{"compound": "CoMo5Nb6", "space_group": "Immm, orthorhombic", "system": "(001)-oriented surface, 13.5 Å film", "method": "DFT (PBEsol)", "electronic density of states near the Fermi level (within about 0.2 eV) [states/eV per atom]": 0.910}
{"compound": "Pd5Pt4Ge4", "space_group": "I4/m, tetragonal", "system": "(101)-oriented surface, 7.4 Å film", "method": "r2SCAN meta-GGA", "electronic density of states near the Fermi level (within about 0.2 eV) [states/eV per atom]": 0.427}